* MgTi3N4 (Pm-3m), (100) surface: r2SCAN surface energy 1.37 J m-2
* Os8Al4Ge3Si6 (Cc), (10-1) surface: PBEsol (remark: may be polar) surface energy 2.45 J m-2
* rhombohedral Ta3N(10-11) (R-3c): r2SCAN surface energy 2.87 J m-2
* marcasite FeTe2(210) (Pnnm), ISPIN = 1: r2SCAN surface energy 1.04 J m-2
* tetragonal ScNbO4(130) (I41): r2SCAN surface energy 1.01 J m-2
* cubic NaFe2Rh3O8(100) (P4332): r2SCAN+U (remark: may be polar) surface energy 1.50 J m-2
* 4H-InSb(10-16) (P63mc): r2SCAN surface energy 0.49 J m-2
* trigonal ScAlTeO6(11-20) (P321): r2SCAN surface energy 1.41 J m-2
* tetragonal SrCaHgGe(112) (P4/nmm): r2SCAN surface energy 0.68 J m-2
* orthorhombic Ni3Ge(201) (Pmmn), ISPIN = 1: r2SCAN surface energy 1.82 J m-2
* monoclinic TiNb6V4O14(111) (C2/c): r2SCAN+U surface energy 1.95 J m-2
* orthorhombic Sn2Ge3PI(012) (Fdd2): r2SCAN surface energy 0.35 J m-2